Simulation summary

Crystal; System; Method; Zero-point energy [eV]
gaseous BeMe2⁺; doublet, cation of: dimethylberyllium; ωB97X-D3(BJ); 1.854
gaseous Et2S2⁺; doublet, cation of: diethyl disulfide; ωB97X-D3(BJ); 3.707
gaseous c-C5F10; name: decafluorocyclopentane; ωB97X-D3(BJ); 1.686
gaseous GaH(NMe3); name: hydrido(trimethylamine)gallium; ωB97X-D3(BJ); 3.480